First-principles data

According to PBEsol, Ta3Nb2Ru5 (space group P4/mmm, No. 123) (-3% biaxial strain parallel to (110)) has a lattice parameter a of 3.038 Å, a lattice constant c of 16.45 Å, a mass density of 13.53 g/cc, an average nearest-neighbor distance of 2.625 Å, a minimum first-shell distance around Ru of 2.598 Å and a distance from Ru to its farthest first-shell neighbor of 3.169 Å.

At the PBE level, Dy3NiGaSe7 (space group P6_3, No. 173) shows a lattice parameter a of 9.995 Å and a lattice constant c of 6.495 Å.